Task: estimate the PET-OMat-S (machine-learned potential) result for monoclinic Au4ScY [C2/m] (remark: without LO-TO splitting).
Answer: top zone-centre optical mode 219 cm^-1

Task: estimate the HSE06 hybrid DFT result for CsBi2F7 [Cmmm] (+1.5% uniaxial strain along [001]) (remark: without LO-TO splitting).
Answer: top zone-centre optical mode 449 cm^-1

Q: What does HSE06 hybrid DFT give for orthorhombic CuSi [Immm] (at p = 10 GPa) (remark: without LO-TO splitting)?
A: The top zone-centre optical mode is 485 cm^-1.

Q: What does r²SCAN+D3(BJ) give for rhombohedral BrHOTh [R-3m] (remark: without LO-TO splitting)?
A: The top zone-centre optical mode is 1295 cm^-1.